| formula | space group | case | method | result |
|---|---|---|---|---|
| Cu₇Rh | Fm3̄m | neutral Rh antisite on the Cu site (RhCu) (next to 10 Cu and 2 Rh), supercell of 32 atoms | DFT (LDA) | electronic DOS in a window of about ±0.4 eV centered on the Fermi energy 0.499 states/eV per atom |
| silicon carbide | Amm2 | (010) facet, d_slab = 12.6 Å | DFT-r2SCAN | average nearest-neighbor distance 1.781 Å; film thickness t from the outermost nuclear positions 11.88 Å; smallest interatomic separation 1.533 Å |